Simulation summary

[r2SCAN-D4/SMD//B3LYP-D4] Si-N bond cleavage in Si(NH2)(OH)2-N(SiH3)2 (silicon nitride cluster model) by HO2⁻ in water, O-O bond of HO2⁻ retained, associative attack at 1 molar etchant, with 3 more water molecules included explicitly (remark: this method missed its lab check): complexation free energy at 25 °C (reactant complex minus separated reactants) = -18.4 kJ/mol, free energy of the Si–O bond-forming transition state TS1 relative to the isolated reactants at 25 °C = 35.1 kJ/mol, ΔG(INT1, adduct) at 25 °C relative to separated reactants = 16.1 kJ/mol, ΔG(separated reactants → TS2) at 25 °C (H transfer) = 20.2 kJ/mol, free energy of intermediate 2 (an adduct) with respect to the isolated reactants at 25 °C = 1.7 kJ/mol, G(TS3, Si-O forming) − G(separated reactants) at 25 °C = 33.0 kJ/mol
[r2SCAN-D4/SMD//B3LYP-D4] the aqueous oxidation of the Ge-Ge bond of Ge(OH)2F-GeH3 (a cluster model of germanium) by HO2⁻, 3 further explicit waters, etchant at 1 mol/L, multistep oxidation (remark: this method missed its lab check): complexation free energy at 25 °C (reactant complex minus separated reactants) = -4.7 kJ/mol, free energy of the Ge–O bond-forming transition state TS1 relative to the isolated reactants at 25 °C = 4.3 kJ/mol, G(adduct intermediate) − G(separated reactants) at 25 °C = -26.9 kJ/mol, G_rel of TS2 (Ge–O formation, Ge–Ge and O–O scission, 25 °C, zero at isolated reactants) = 3.8 kJ/mol, Gibbs energy ΔG of the post-reactive complex relative to the reactants at infinite separation (25 °C) = -396.4 kJ/mol
[r2SCAN-D4/SMD//B3LYP-D4] H2F3⁻-induced Si–N scission of Si(OSiH3)(NH2)2-NHSiH3 (SiON cluster model) in water, associative attack at 1 molar etchant, with 3 more water molecules included explicitly (remark: this method missed its lab check): complexation free energy at 25 °C (reactant complex minus separated reactants) = 7.3 kJ/mol, free energy of the Si–F bond-forming transition state TS1 relative to the isolated reactants at 25 °C = 22.4 kJ/mol, ΔG(INT1, adduct) at 25 °C relative to separated reactants = -44.8 kJ/mol, ΔG(separated reactants → TS2) at 25 °C (H transfer) = -38.9 kJ/mol, free energy of intermediate 2 (an adduct) with respect to the isolated reactants at 25 °C = -55.7 kJ/mol, G(TS3, Si-F forming) − G(separated reactants) at 25 °C = -18.6 kJ/mol
[r2SCAN-D4/SMD//B3LYP-D4] the aqueous oxidation of the Si-Ge bond of Si(GeH3)(OH)2-GeH3 (a cluster model of SiGe) by H2O2, 2 further explicit waters, etchant at 1 mol/L, multistep oxidation (remark: this method missed its lab check): complexation free energy at 25 °C (reactant complex minus separated reactants) = 12.2 kJ/mol, G(TS1) − ΣG(isolated reactants) at 25 °C (Si–O bond formation and 2 H transfers) = 85.8 kJ/mol, G(adduct intermediate) − G(separated reactants) at 25 °C = 50.9 kJ/mol, Gibbs free energy of TS2 (Ge–O bond formation, Si–Ge and O–O bond cleavage, H transfer) relative to the separated reactants at 25 °C = 39.6 kJ/mol, Gibbs energy ΔG of the post-reactive complex relative to the reactants at infinite separation (25 °C) = -453.1 kJ/mol